Calculated properties

compound & space group & system & theory & remark & spin-up minus spin-down electron count in the atom's Voronoi cell [electrons] \\
\hline
hafnium oxide (HfO$_{2}$) & Pca2$_{1}$ & Ta-on-Hf substitution complexed with a H interstitial defect, charge -1, spin 1/2, about C1 symmetry, nucleus: Hf with 7 O at 2.04 to 2.25 Å, 3.4 Å from the atom with the most spin & DD-PBE0 on HSE06 geometries & the electron may be partly the host's own & 0.007 \\
4H-SiC & P63mc & Au on Si's site, 4H polytype, charge +1, spin 1, on the hexagonal site of Si, about Cs symmetry, nucleus: Si with 4 C at 1.86 to 1.89 Å, 3.78 Å from the atom with the most spin, mean of 2 alike & r2SCAN on HSE06 geometries & the ground state is unsure & 0.010 \\